First-principles data

Compound & Space group & System & Theory & Result \\
\hline
IGZO & P2/m & chromium-on-gallium substitution, row-ordered Ga/Zn, charge state 0, S = 3/2, approximate Cs symmetry & r2SCAN on HSE06 geometries & net spin on all the Cr atoms 2.77 electrons; net spin on all the Ga atoms 0.03 electrons; net spin on all the In atoms 0.01 electrons; net spin on all the O atoms 0.18 electrons; net spin on all the Zn atoms 0.01 electrons \\
silicon & - & complex formed by a substitutional germanium dopant and chromium at an interstitial site, +1 charge state, S = 5/2, near-C2v symmetry & DD-PBE0 on HSE06 geometries & net spin on all the Cr atoms 3.71 electrons; net spin on all the Ge atoms 0.06 electrons; net spin on all the Si atoms 1.24 electrons \\